Task: estimate the PBE0-D3(BJ) result for the gas-phase reaction ReI(CO)5 → Re(CO)5 + I.
Answer: bond dissociation enthalpy at 298 K 249.6 kJ/mol and reaction entropy at 298 K and 1 bar 138 J/(mol K)

Task: estimate the CCSD(T)//PBE0-D3(BJ) result for the gas-phase reaction AlH3(thf) → AlH3 + THF (thf: tetrahydrofuran).
Answer: bond dissociation enthalpy at 298 K 105.6 kJ/mol

Task: estimate the CCSD(T)//PBE0-D3(BJ) result for the gas-phase reaction TaMeCl4 → TaCl4 + Me.
Answer: bond dissociation enthalpy at 298 K 226.0 kJ/mol

Q: What does r2SCAN-D4//PBE0-D3(BJ) give for the gas-phase reaction ZnI2 → ZnI + I?
A: The bond dissociation enthalpy at 298 K is 303.1 kJ/mol.

Task: estimate the ωB97M-V//PBE0-D3(BJ) result for the gas-phase reaction Ru(dmbd)(CO)3 → Ru(CO)3 + dmbd (dmbd: 2,3-dimethylbutadiene) (remark: not checked against measurements).
Answer: bond dissociation enthalpy at 298 K 279.2 kJ/mol, Gibbs energy of reaction at 298 K and 1 bar 219 kJ/mol, Gibbs energy of reaction at 500 K and 1 bar 176 kJ/mol and Gibbs energy of reaction at 700 K and 1 bar 135 kJ/mol

Task: estimate the ωB97M-V//PBE0-D3(BJ) result for the gas-phase reaction BiMe2(OEt) → BiMe2 + OEt (remark: not checked against measurements).
Answer: bond dissociation enthalpy at 298 K 244.5 kJ/mol, Gibbs energy of reaction at 298 K and 1 bar 191 kJ/mol, Gibbs energy of reaction at 500 K and 1 bar 153 kJ/mol and Gibbs energy of reaction at 700 K and 1 bar 115 kJ/mol

Task: estimate the r2SCAN-D4//PBE0-D3(BJ) result for the gas-phase reaction LaCp2Me → LaCp2 + Me (remark: not checked against measurements).
Answer: bond dissociation enthalpy at 298 K 240.8 kJ/mol

Task: estimate the ωB97M-V//PBE0-D3(BJ) result for the gas-phase reaction LaCp2H → LaCp2 + H (remark: not checked against measurements).
Answer: bond dissociation enthalpy at 298 K 297.8 kJ/mol, Gibbs energy of reaction at 298 K and 1 bar 269 kJ/mol, Gibbs energy of reaction at 500 K and 1 bar 250 kJ/mol and Gibbs energy of reaction at 700 K and 1 bar 230 kJ/mol

Task: estimate the PBE0-D3(BJ) result for the gas-phase reaction AlH2(iBu) → AlH2 + iBu (remark: not checked against measurements).
Answer: bond dissociation enthalpy at 298 K 310.4 kJ/mol and reaction entropy at 298 K and 1 bar 172 J/(mol K)

Q: What does ωB97M-V//PBE0-D3(BJ) give for the gas-phase reaction AlCl2(dmae) → AlCl2 + dmae (dmae: 2-dimethylaminoethoxo) (remark: not checked against measurements)?
A: The bond dissociation enthalpy at 298 K is 603.3 kJ/mol, the Gibbs energy of reaction at 298 K and 1 bar is 540 kJ/mol, the Gibbs energy of reaction at 500 K and 1 bar is 496 kJ/mol and the Gibbs energy of reaction at 700 K and 1 bar is 453 kJ/mol.

Task: estimate the CCSD(T)//PBE0-D3(BJ) result for the gas-phase reaction SnMe3(NHMe) → SnMe3 + NHMe (remark: not checked against measurements).
Answer: bond dissociation enthalpy at 298 K 295.3 kJ/mol

Q: What does CCSD(T)//PBE0-D3(BJ) give for the gas-phase reaction InMeF2 → InF2 + Me (remark: not checked against measurements)?
A: The bond dissociation enthalpy at 298 K is 269.3 kJ/mol.

Task: estimate the ωB97M(2)//PBE0-D3(BJ) result for the gas-phase reaction SnMe3(OtBu) → SnMe2(OtBu) + Me.
Answer: bond dissociation enthalpy at 298 K 292.6 kJ/mol

Task: estimate the PBE0-D3(BJ) result for the gas-phase reaction LaEtCl2 → LaCl2 + Et (remark: not checked against measurements).
Answer: bond dissociation enthalpy at 298 K 263.6 kJ/mol and reaction entropy at 298 K and 1 bar 172 J/(mol K)

Q: What does r2SCAN-D4//PBE0-D3(BJ) give for the gas-phase reaction SiCl3(OCH2CF3) → SiCl3 + OCH2CF3 (remark: not checked against measurements)?
A: The bond dissociation enthalpy at 298 K is 450.8 kJ/mol.

Task: estimate the CCSD(T)//PBE0-D3(BJ) result for the gas-phase reaction SeH(OiPr) → SeH + OiPr (remark: not checked against measurements).
Answer: bond dissociation enthalpy at 298 K 222.7 kJ/mol

Q: What does ωB97M-V//PBE0-D3(BJ) give for the gas-phase reaction Ga(dmamp) → Ga + dmamp (dmamp: 1-dimethylamino-2-methyl-2-propoxo) (remark: not checked against measurements)?
A: The bond dissociation enthalpy at 298 K is 424.5 kJ/mol, the Gibbs energy of reaction at 298 K and 1 bar is 383 kJ/mol, the Gibbs energy of reaction at 500 K and 1 bar is 353 kJ/mol and the Gibbs energy of reaction at 700 K and 1 bar is 323 kJ/mol.

Q: What does r2SCAN-D4//PBE0-D3(BJ) give for the gas-phase reaction Ru(CO)4(PF3) → Ru(CO)4 + PF3 (remark: this method missed its lab check)?
A: The bond dissociation enthalpy at 298 K is 149.9 kJ/mol.

Q: What does CCSD(T)//PBE0-D3(BJ) give for the gas-phase reaction GaI2 → GaI + I (remark: not checked against measurements)?
A: The bond dissociation enthalpy at 298 K is 89.3 kJ/mol.

Task: estimate the PBE0-D3(BJ) result for the gas-phase reaction TiCl3(OH) → TiCl2(OH) + Cl.
Answer: bond dissociation enthalpy at 298 K 376.8 kJ/mol and reaction entropy at 298 K and 1 bar 137 J/(mol K)

Q: What does CCSD(T)//PBE0-D3(BJ) give for the gas-phase reaction Si(NHiPr)(NMe2)3 → Si(NMe2)3 + NHiPr (remark: not checked against measurements)?
A: The bond dissociation enthalpy at 298 K is 445.6 kJ/mol.

Task: estimate the ωB97M(2)//PBE0-D3(BJ) result for the gas-phase reaction BMe → B + Me (remark: not checked against measurements).
Answer: bond dissociation enthalpy at 298 K 391.9 kJ/mol

Q: What does ωB97M-V//PBE0-D3(BJ) give for the gas-phase reaction V(CF3)4 → V(CF3)3 + CF3 (remark: the functionals disagree widely; a species has a lower, rearranged form)?
A: The bond dissociation enthalpy at 298 K is 226.1 kJ/mol, the Gibbs energy of reaction at 298 K and 1 bar is 156 kJ/mol, the Gibbs energy of reaction at 500 K and 1 bar is 111 kJ/mol and the Gibbs energy of reaction at 700 K and 1 bar is 68 kJ/mol.

Q: What does ωB97M-V//PBE0-D3(BJ) give for the gas-phase reaction TeMe(NHtBu) → TeMe + NHtBu (remark: not checked against measurements; spin-orbit coupling is treated only roughly)?
A: The bond dissociation enthalpy at 298 K is 196.2 kJ/mol, the Gibbs energy of reaction at 298 K and 1 bar is 145 kJ/mol, the Gibbs energy of reaction at 500 K and 1 bar is 108 kJ/mol and the Gibbs energy of reaction at 700 K and 1 bar is 71 kJ/mol.

Q: What does ωB97M-V//PBE0-D3(BJ) give for the gas-phase reaction ReBr(CO)5 → ReBr(CO)4 + CO (remark: not checked against measurements)?
A: The bond dissociation enthalpy at 298 K is 126.4 kJ/mol, the Gibbs energy of reaction at 298 K and 1 bar is 79 kJ/mol, the Gibbs energy of reaction at 500 K and 1 bar is 45 kJ/mol and the Gibbs energy of reaction at 700 K and 1 bar is 12 kJ/mol.

Task: estimate the CCSD(T)//PBE0-D3(BJ) result for the gas-phase reaction ReCl6 → ReCl5 + Cl (remark: spin-orbit coupling is treated only roughly; the program warned about an electronic state).
Answer: bond dissociation enthalpy at 298 K 108.5 kJ/mol

Q: What does CCSD(T)//PBE0-D3(BJ) give for the gas-phase reaction TiF4(NHMe2) → TiF4 + HNMe2 (remark: not checked against measurements)?
A: The bond dissociation enthalpy at 298 K is 102.7 kJ/mol.

Task: estimate the ωB97M-V//PBE0-D3(BJ) result for the gas-phase reaction CoCp(CO)(thf) → CoCp(thf) + CO (thf: tetrahydrofuran) (remark: this method missed its lab check; the functionals disagree widely; a ground state's spin is unsure).
Answer: bond dissociation enthalpy at 298 K 116.1 kJ/mol, Gibbs energy of reaction at 298 K and 1 bar 70 kJ/mol, Gibbs energy of reaction at 500 K and 1 bar 37 kJ/mol and Gibbs energy of reaction at 700 K and 1 bar 5 kJ/mol

Q: What does r2SCAN-D4//PBE0-D3(BJ) give for the gas-phase reaction WOF4(NCMe) → WOF4 + MeCN (NCMe: acetonitrile) (remark: this method missed its lab check)?
A: The bond dissociation enthalpy at 298 K is 72.4 kJ/mol.

Q: What does CCSD(T)//PBE0-D3(BJ) give for the gas-phase reaction TeEt2 → TeEt + Et?
A: The bond dissociation enthalpy at 298 K is 218.5 kJ/mol.

Task: estimate the PBE0-D3(BJ) result for the gas-phase reaction SbCl3(NH3) → SbCl3 + NH3 (remark: not checked against measurements).
Answer: bond dissociation enthalpy at 298 K 42.5 kJ/mol and reaction entropy at 298 K and 1 bar 121 J/(mol K)

Q: What does PBE0-D3(BJ) give for the gas-phase reaction B(nPr)Cl2 → BCl2 + nPr (remark: not checked against measurements)?
A: The bond dissociation enthalpy at 298 K is 417.3 kJ/mol and the reaction entropy at 298 K and 1 bar is 189 J/(mol K).